We ran WC on Al$_{3}$Cu$_{2}$PtSc$_{3}$ (P$\bar{6}$2m, #189) and found that its density of states within about 0.2 eV of the Fermi level is 0.585 states/eV per atom. When Pt4Au3 (R3) (on the lattice of Pt4Cu3) is calculated with r2SCAN-L, the density of states within about 0.2 eV of the Fermi level is 0.762 states/eV per atom. When Sc3As2Te (P-3m1) is calculated with PBEsol, the density of states within about 0.2 eV of the Fermi level is 0.273 states/eV per atom, the shear modulus (Hill average) is 53.86 GPa, the Young's modulus (Hill average) is 133.1 GPa, the elastic constant C11 is 153.0 GPa, the elastic constant C12 is 43.70 GPa and the elastic constant C13 is 56.62 GPa. We ran PBEsol on Co$_{3}$MoRu$_{4}$ (Cmm2, #35) (at 4.5 GPa) and found that its density of states within about 0.2 eV of the Fermi level is 1.144 states/eV per atom, its spin polarisation near the Fermi level is 3.67 % and its largest spin moment on one atom is 0.493 μB. We ran r²SCAN on Al$_{2}$Hg$_{4}$Y$_{3}$ (C2/m, #12) and found that its density of states within about 0.2 eV of the Fermi level is 0.501 states/eV per atom. We ran HSE06 on FeHfTa$_{4}$ (C2/m, #12) and found that its density of states within about 0.2 eV of the Fermi level is 0.819 states/eV per atom, its spin polarisation near the Fermi level is -2.52 % and its largest spin moment on one atom is 2.847 μB. We ran LDA on Co$_{2}$NiRh (Pmm2, #25) (+1.5% biaxial strain in the (001) plane) and found that its density of states within about 0.2 eV of the Fermi level is 1.123 states/eV per atom, its mean Fermi velocity is 2.701 10⁵ m/s, its spin polarisation near the Fermi level is -31.03 %, its largest spin moment on one atom is 1.693 μB, its magnetocrystalline anisotropy (positive for an easy axis) is -0.048 meV/atom and its magnetocrystalline anisotropy per volume (positive for an easy axis) is -0.685 MJ/m³. When Co$_{2}$Ni$_{3}$Pd$_{2}$ (Cm, #8) is calculated with OFR2, the density of states within about 0.2 eV of the Fermi level is 1.051 states/eV per atom, the spin polarisation near the Fermi level is -75.43 % and the largest spin moment on one atom is 1.892 μB. We ran HSE06+D3(BJ) on AsS (P6$_{3}$mc, #186) and found that its density of states within about 0.2 eV of the Fermi level is 0.703 states/eV per atom and its mean Fermi velocity is 4.352 10⁵ m/s. We ran HSE06 on L12 Ni$_{3}$Sn (-2.4% uniaxial strain along [001]) (remark: doubtful: the average over energy may be far from the value at the Fermi level itself, and can even change the other way) and found that its density of states within about 0.2 eV of the Fermi level is 0.336 states/eV per atom. When CdPb$_{2}$SeTe$_{2}$ (I4/mmm, #139) is calculated with LDA, the density of states within about 0.2 eV of the Fermi level is 0.121 states/eV per atom. We ran mBEEF on Co$_{4}$Ge$_{3}$Ti (I4/mmm, #139) (at 9 GPa) and found that its density of states within about 0.2 eV of the Fermi level is 0.250 states/eV per atom, its spin polarisation near the Fermi level is 74.78 % and its largest spin moment on one atom is 1.019 μB. When CoPd$_{2}$Si$_{4}$Ti$_{2}$ (P$\bar{3}$m1, #164) (+1.6% uniaxial strain along [11-20]) is calculated with r²SCAN, the density of states within about 0.2 eV of the Fermi level is 0.594 states/eV per atom, the energy relative to the unstrained cell is 1.709 meV/atom and the uniaxial stress, positive in tension is 2.110 GPa. We ran PBEsol on In$_{4}$Pd$_{3}$ (C2/m, #12) (on the lattice of Au3In4) and found that its density of states within about 0.2 eV of the Fermi level is 0.476 states/eV per atom. When AuPt$_{2}$Sr$_{6}$ (P$\bar{3}$1m, #162) (+2.4% biaxial strain in the (0001) plane) is calculated with optB88-vdW (remark: doubtful: the k-mesh, or the interpolation on it, may be too coarse), the density of states within about 0.2 eV of the Fermi level is 0.514 states/eV per atom. We ran PBEsol on CCoMnSi$_{2}$Y$_{2}$ (Cm, #8) (-3% uniaxial strain along [001], other dimensions held) and found that its density of states within about 0.2 eV of the Fermi level is 0.422 states/eV per atom, its energy relative to the unstrained cell is 9.944 meV/atom and its uniaxial stress, positive in tension is -7.362 GPa.